Task: estimate the r2SCAN meta-GGA result for Ru2PtAl4 (space group R-3m).
Answer: bulk modulus B 177 GPa